DFT results

Formula & Space group & System & Theory & Result & experiment \\
\hline
hexagonal Ti5Si3 & - & antimony-on-silicon substitution (SbSi), 1 of 18 replaced & HISS & mean density of states in a window of roughly ±0.4 eV centred on EF 0.389 states/eV per atom & - \\
Si & P21/m, #11 & substitutional phosphorus (PSi) (site 6 of 9), 1 of 36 replaced & DFT-HSE06 & calculated largest spacing between adjacent energy levels near the Fermi level 0.954 eV; calculated HOMO-LUMO gap 0.000 eV & undoped Si (diamond-type): band gap = 1.1 eV (indirect) \\
AgCu6 & I4/mmm, #139 & indium-on-silver substitution (InAg), 1 of 5 replaced & DFT-r2SCAN & unit-cell parameter a 2.654 Å; cell parameter along the c axis 24.70 Å; average distance from the dopant site to its 12 nearest neighbors 2.740 Å; ΔV/V (per-atom volumes) 0.857 % & - \\
Sc3As2 & Pnma, #62 & neutral arsenic vacancy defect (VAs) (7-fold site), arsenic-rich, 40 atoms/cell & r2SCAN+D3(BJ) & E_f 4.71 eV & - \\
Pb2SnSe2Te & P-3m1 & Cl substituting for Te, 1 in 4 & r2SCAN+rVV10 & ΔE_sub -0.62 eV & - \\
RuPtNi2 & I-4m2, #119 & - & DFT-PBEsol & θD from elastic constants 427.8 K & - \\
Hf2CoSb & P21/m, #11 & - & DFT-PBEsol & calculated bandgap 0.00 eV & - \\
Mg2Au3Ag3 & Immm & - & DFT-r2SCAN & unit-cell parameter a 4.782 Å; unit-cell parameter b 4.787 Å; cell parameter along the c axis 12.24 Å; volumetric mass density 11.42 g/cm^3; average nearest-neighbor distance 2.797 Å; min. internuclear distance 2.767 Å & - \\
Rb5CoTeO2 & P4/mmm, #123 & calcium-on-rubidium substitution (CaRb) (10-fold site), 1 of 20 replaced & DFT-HSE06 & ΔE_sub 0.04 eV & - \\
Ca2YAg & P4mm, #99 & (110) surface, 12.9 Å slab & DFT-PBEsol & surface energy 0.69 J/m² & - \\
PdNi2 & P-3m1, #164 & - & DFT-HSE06 & net spin moment 0.72 μB/atom & - \\
Cs2TeCl4Br2 & I4/mmm & (100) surface, 3.8 Å film & PET-OMat-S (machine-learned potential) & surface energy 0.07 J/m² & - \\